Ca4CuBN4 in P4/mmm by GGA-PBE → ΔHf -0.9 eV atom⁻¹